Simulation summary

We ran r2SCAN+rVV10 on a Cl atom (in Cl2Hf; bonded to Hf) of reacted HfCl4 (split into Cl2Hf (on N and Si) and 2 × Cl (on Si)) on bare β-Si3N4(10-10) (coverage 0.76 per nm²) (remark: other products may be lower) and found that its bond length Cl-Hf is 2.32 Å and its height above the adsorbate-free surface's top heavy atom is 3.3 Å.
When a Cl atom (in Cl3Hf; bonded to Hf; accepting an H bond from N; one of 2 alike) of the adsorbed product of the step N-H* + HfCl4 → N-HfCl3* + HCl on aminated monoclinic HfO2(001), with 3.8 bridging NH2 and 3.8 bridging OH per nm² (coverage 0.95 per nm²) is calculated with r2SCAN+rVV10 (remark: the surface is metastable, as it has a lower form; the product may have lower forms), the bond length Cl-Hf is 2.41 Å, the hydrogen-bond length from H to its acceptor (accepted from N) is 2.57 Å and the height above the adsorbate-free surface's top heavy atom is 1.9 Å.
When a surface Cl atom (bonded to Hf of the adsorbate; 2.7 Å above the adsorbate-free surface's top heavy atom) beside reacted HfBr4 (split into Br3ClHf (with Cl from the slab, with no bond to the surface) and Br (on Si)) on Si(100)-(2×1), with one Cl on each dimer atom (coverage 0.85 per nm²) is calculated with r2SCAN+rVV10 (remark: other products may be lower), the bond length Cl-Hf (to the adsorbate) is 2.30 Å.
When a Cl atom (in a molecule with no bond to the surface; bonded to Hf) of intact adsorbed HfCp2Cl2 on amorphous SiO₂ with a surface OH density of 4.1 nm⁻² (coverage 0.69 per nm²) is calculated with r2SCAN+rVV10 (remark: one small patch, and a learned potential made the glass; the surface is metastable, as it has a lower form), the bond length Cl-Hf is 2.39 Å and the height above the adsorbate-free surface's top heavy atom is 2.6 Å.